Computed values

According to r2SCAN, an O atom (bonded to 1 In and 2 Ga; 3.50 Å from the defect) at interstitial H (charge +1; as a hydroxyl; nearest metals Ga at 2.5 Å, In at 2.9 Å, In at 2.9 Å, Ga at 3.0 Å and Ga at 3.2 Å) in amorphous indium gallium oxide with an atomic In:Ga ratio of 1:2 (remark: not checked against measurements; a learned potential made the glass; the structure isn't a minimum in HSE06; without the cell's charged background, about 0.2 eV higher per unit of positive charge; with the core hole its sign may differ) has an O 1s XPS binding energy shift (initial-state approximation) referenced to the mean of all O sites in the defect-free film of -0.41 eV and an initial-state ΔBE(O 1s) vs. the same atom without the defect of -0.02 eV.